Simulation summary

* Sr3Ni2Ga9 (space group Immm): r²SCAN colour CIELAB (L*) 79, colour CIELAB (a*) -2, colour CIELAB (b*) 4, colour CIELAB (C*) 4